With r²SCAN, we obtain for Cd1 S4 Sn5 Te2 (C2/m) an average distance between Te and its 6 nearest neighbours of 3.089 Å and an average distance between S and its 6 nearest neighbours of 2.939 Å.
Calculations on Pb3STeSe (C2/m) with GGA-PBEsol yield an average distance between Te and its 6 nearest neighbours of 3.163 Å and an average distance between Se and its 6 nearest neighbours of 3.088 Å.
With HSE, we obtain for Pb12 S10 Se1 Te1 (C2/m) an average distance between Te and its 6 nearest neighbours of 3.154 Å and an average distance between Se and its 6 nearest neighbours of 3.058 Å.
Calculations on Pb8 S1 Se6 Sn2 Te3 (Pm) with GGA-PBEsol yield an average distance between Te and its 6 nearest neighbours of 3.184 Å and an average distance between S and its 6 nearest neighbours of 3.007 Å.
Calculations on Pb4 Se3 Te1 (C2/m) with GGA-PBEsol yield an average distance between Te and its 6 nearest neighbours of 3.173 Å and an average distance between Se and its 6 nearest neighbours of 3.094 Å.
With r²SCAN, we obtain for Y4N2STe2 (C2/m) an average distance between Te and its 6 nearest neighbours of 3.237 Å.
With HSE, we obtain for Ba1 Sr2 Te3 (C2/c) an average distance between Te and its 6 nearest neighbours of 3.409 Å.